Calculated properties

We ran rev-vdW-DF2 on the reaction TaH3(cyclo[CCHCHCHCH])(Cp)* → TaH3(Cp)* + cyclo[CCHCHCHCH]* on N-terminated ε-TaN(10-11) (remark: the saddle has no imaginary mode on a rigid slab; the barrier may be too low, as DFT didn't follow the whole path) and found that its r(Ta···C) of the scissile bond in the transition structure is 3.45 angstrom, its total net Bader charge of the adsorbed species in the TS geometry is -0.80 e and its zero-point energy contribution to the forward activation barrier is -0.03 eV.